Simulation summary

Q: What does HISS give for hcp Au?
A: The density of states within about 0.4 eV of the Fermi level is 0.233 states/eV per atom, the shear modulus (Hill average) is 31.40 GPa, the Young's modulus (Hill average) is 88.01 GPa, the elastic constant C11 is 198.6 GPa, the elastic constant C12 is 139.0 GPa and the elastic constant C13 is 112.5 GPa.
Experiment gives Au (Fm-3m) a Young's modulus of 77 GPa (293 K). Experiment gives Au (fcc, Fm-3m) a shear modulus of 27 GPa.